DFT results

AsH3 on an aminated monoclinic HfO2(001) slab with 3.8 bridging NH2 and 3.8 bridging OH per nm², coverage 0.95 per nm², intact by r²SCAN+rVV10 (remark: not checked against measurements; the surface is metastable, as it has a lower form) → E_ads (negative for stable adsorption) -0.45 eV
the reaction Rh(CH2CHCH2)(CO)2* + O* → Rh(CH2CHCH)(CO)2* + OH* on Rh(211) precovered with 7.5 O per nm², 1.07 nm² cell by harmonic transition-state theory on rev-vdW-DF2 (remark: this method missed its lab check on clean surfaces' barriers; the layer rearranges into a higher form than its reference, and a lower one may exist; may be too fast, as any rise to the separated fragments isn't counted) → log10 k_fwd (s⁻¹ per site, unit coverages) at 200 °C 2.5, log10 k_fwd (s⁻¹ per site, unit coverages) at 300 °C 4.3, log10 k_fwd (s⁻¹ per site, unit coverages) at 400 °C 5.6
amorphous InGaZnO_x (In/Ga/Zn molar ratio 2/3/1), O atom (bonded to 2 In and 2 Ga; 2.46 Å from the defect) at interstitial H (charge -1; as H on metal; nearest metals Ga at 1.9 Å, Ga at 2.0 Å, In at 2.0 Å, Zn at 2.6 Å and In at 3.3 Å) by DFT (r2SCAN) (remark: not checked against measurements; a learned potential made the glass; usually not the lowest form at this charge; without the cell's charged background, about 0.2 eV higher per unit of positive charge; with the core hole its sign may differ) → initial-state chemical shift of the O 1s binding energy from its mean in the defect-free film 0.46 eV, initial-state oxygen 1s core-electron binding energy minus that of the same atom without the defect -0.30 eV
cubic CoSi2 (#225), cleavage fracture on a (111) plane decorated with As_Si substitutional defects, fluorite-type structure, 2.05 As per nm² or 1 per 4 primitive cells of the plane, neutral cell, cut between atomic planes 1.53 Å apart, with Si outermost on both sides, with As on the relaxed surface after cleaving by DFT (r2SCAN) → net Bader charge of arsenic -0.15 e, shortest As-Co interatomic distance 2.33 Å, z(As) − z(topmost host atom) 0.28 Å